Calculated properties

Task: estimate the DFT (LDA) result for LaScO3 (space group P3m1).
Answer: mh* (harmonic average over directions) 2.048 m0

Q: What does WC give for Pb2ZrTiO6 (space group Pmm2, #25) ((001) in-plane biaxial strain of +1.6%, no out-of-plane cell relaxation) (remark: doubtful)?
A: The mh* (harmonic average over directions) is 0.555 m0.

Task: estimate the PBE+D3(BJ) result for Sb2PClI2 (space group Pmc21, #26).
Answer: mh* (harmonic average over directions) 0.864 m0

Q: What does DFT (LDA) give for ordered GaSe0.75S0.25 (space group P3m1, #156) ((0001) plane strained biaxially by -4.5%)?
A: The mh* (harmonic average over directions) is 0.374 m0.